[DFT-HSE06] monoclinic AuFeLa3 (C2/m): net magnetization = 0.45 μB per atom
[DFT-r2SCAN] Zn3S2Se (P31m), (10-10) surface, 17.3 Å film: ionization energy = 6.16 eV
[DFT-PBEsol] monoclinic Ga2In3AsSb4 (C2), Si_Ga defect (site 2 of 2), substitution level 1/6 (remark: doubtful): energy of substitution = 1.08 eV
[DFT-PBEsol] YbAuIn (P-62m) (remark: doubtful): average DOS within approximately ±0.2 eV of the Fermi level = 1.802 states/eV per atom
[DFT-PBEsol] Ba2SrSn2Sb4 (C2/m) (remark: without LO-TO splitting): highest optical phonon frequency at Γ = 133 cm^-1
[DFT (LDA)] tetragonal CuAuCaGe2 (I-4m2), (100) facet, t_film = 8.5 Å: electron work function = 4.16 eV
[DFT-r2SCAN] orthorhombic Sn2Au2CuAg (Cmme), (110) facet, t_film = 8.0 Å: average DOS within approximately ±0.2 eV of the Fermi level = 0.381 states/eV per atom
[DFT-r2SCAN] orthorhombic CdCu2Ca5 (Fmmm), Al_Cd defect, substitution level 1/4: average DOS within approximately ±0.4 eV of the Fermi level = 0.651 states/eV per atom
[DFT (LDA)] Sr5Ga2 (C2/c), (001) surface, 8.1 Å film (remark: doubtful: it includes the strain energy of another functional's geometry): surface energy = 0.74 J m⁻²
[DFT-r2SCAN] tetragonal HfSrO3 (P4/mbm): formation enthalpy = -3.74 eV per atom [experimental value: HfSrO3 (monoclinic): formation enthalpy -1783.6 kJ/mol (298 K)]
[DFT (LDA)] TiSn2S6, Sc substituting for Ti in a sheet, 1 in 4 (remark: doubtful): electron work function = 6.91 eV
[DFT-r2SCAN] Mo2Cr3Fe (R-3m), V substituting for Mo, 1 in 8: average DOS within approximately ±0.4 eV of the Fermi level = 1.292 states/eV per atom